DFT results

formula & symmetry & theory & result \\
\hline
Ta2WSeS5 & Cm, #8 & r2SCAN+rVV10 & elastic constant C44 12.4 GPa; elastic constant C55 13.7 GPa; elastic constant C66 76.9 GPa; elastic constant C15 -3.4 GPa; elastic constant C25 3.6 GPa; elastic constant C35 -0.4 GPa \\
HfZrMnRh & P4mm, #99 & DFT (r2SCAN) & resistivity–mean free path product along the worst axis 48.9 ×10⁻¹⁶ Ω m² \\
SmPd2Ge & Pnma, #62 & DFT (r2SCAN) & CIE L* 78; CIELAB a* -2; CIE b* 8; CIELAB chroma C* 9 \\
LiTaO2F2 & P21/c & DFT (r2SCAN) & modulus of the tantalum nuclear quadrupole coupling e²Qq/h 1289 MHz; highest zero-field quadrupole resonance frequency of the Ta nuclei 275 MHz \\
FeTaSe4 & Pmn2_1, #31 & r2SCAN+rVV10 & electron occupation of the 3d subshell per iron atom 6.7; occupied Fe 3d band center relative to the Fermi level -2.41 eV; electron occupation of the 5d subshell per tantalum atom 3.8; electron occupation of the 4p subshell per selenium atom 4.3; occupied Se 4p band center relative to the Fermi level -3.46 eV \\
CaAl2Si6O16 & P1, #1 & DFT (r2SCAN) & Pugh ratio (K/G) 0.81; longitudinal wave speed c_L 5.00 km s⁻¹; transverse elastic wave velocity v_t 3.42 km s⁻¹; average sound speed v_avg 3.72 km s⁻¹; Debye temperature θ_D 459 K; κ_L,min 1.1 W/(m·K) \\
Cu7Zn5 & Cm, #8 & DFT (r2SCAN) & average volume of copper atoms by Bader partitioning 12.2 Å³; average volume of zinc atoms by Bader partitioning 12.4 Å³ \\
Bi3VO7 & P-1 & r2SCAN shifted to the HSE06 gap & real part of the refractive index at 589 nm with the electric field 40° off the b axis 2.28; refractive index n at 43° from [100] (λ = 589 nm) 2.33; principal index of refraction at λ = 589 nm with vibration direction 18° from c 2.35 \\